* tetragonal Li2EuGeS4 in I-42m: r2SCAN+rVV10 m_spin(Eu) 6.86 Bohr magnetons
* tetragonal EuIr2Si2 in I4/mmm: PBE+D3 m_spin(Eu) 6.58 Bohr magnetons
* perovskite europium manganite: r2SCAN+rVV10 m_spin(Eu) 6.27 Bohr magnetons, m_spin(Mn) 3.02 Bohr magnetons
* rock salt europium(II) selenide: B3LYP m_spin(Eu) 6.92 Bohr magnetons; vs experiment: ordered moment = 6.96 μB (NaCl type, for Eu, extrapolated to 0 K)
* hexagonal EuIn2As2 in P6_3/mmc: revPBE m_spin(Eu) 6.82 Bohr magnetons
* filled skutterudite EuRu4Sb12: r2SCAN+D4 m_spin(Eu) 6.87 Bohr magnetons
* rock-salt EuTe in Fm-3m: PBE0 m_spin(Eu) 6.96 Bohr magnetons; vs experiment: ordered moment = 6.94 μB (NaCl type, for Eu, extrapolated to 0 K)
* orthorhombic BaEu2ZnO5 in Pnma: PBE m_spin(Eu) 6.03 Bohr magnetons
* orthorhombic europium trifluoride (EuF3) in Pnma: r2SCAN+D3 m_spin(Eu) 5.90 Bohr magnetons
* skutterudite EuOs4Sb12: r2SCAN0 m_spin(Eu) 6.99 Bohr magnetons, m_spin(Os) 0.00 Bohr magnetons
* EuBiW2O9 in Pnma: PBEsol m_spin(Eu) 5.95 Bohr magnetons
* Eu in Im-3m: r2SCAN+D3 m_spin(Eu) 7.27 Bohr magnetons; vs experiment: Eu (bcc, Im-3m): ordered moment = 5.9 μB (for Eu, neutron diffraction)
* monoclinic KEuPSe4 in P2_1/m: HSE06 m_spin(Eu) 6.93 Bohr magnetons
* monoclinic K2EuGeSe5 in P2_1/c: PBE+D3 m_spin(Eu) 6.73 Bohr magnetons
* orthorhombic EuCdGeS4 in Ama2: revPBE+D3 m_spin(Eu) 6.74 Bohr magnetons
* tetragonal EuPd2Si2 in I4/mmm: LAK m_spin(Eu) 6.73 Bohr magnetons
* tetragonal europium(II) tungstate (EuWO4) in I4_1/a: BLYP m_spin(Eu) 6.65 Bohr magnetons, m_spin(W) 0.06 Bohr magnetons
* EuTiO3 in Pm-3m: PBEsol m_spin(Eu) 6.58 Bohr magnetons
* monoclinic europium oxysulfate (Eu2O2(SO4)) in C2/c: rVV10 m_spin(Eu) 6.02 Bohr magnetons, m_spin(O) 0.22 Bohr magnetons
* trigonal EuZn2P2 in P-3m1: r2SCAN+D3 m_spin(Eu) 6.78 Bohr magnetons
* trigonal EuCd2P2 in P-3m1: AM05 m_spin(Eu) 6.72 Bohr magnetons
* EuO in Fm-3m: vdW-DF-cx m_spin(Eu) 6.53 Bohr magnetons; vs experiment: ordered moment = 6.9 μB (rock salt, for Eu)
* orthorhombic EuGa2Se4 in Fddd: r2SCAN+D3 m_spin(Eu) 6.90 Bohr magnetons
* hexagonal EuAuSb in P6_3/mmc: r2SCAN0 m_spin(Eu) 6.98 Bohr magnetons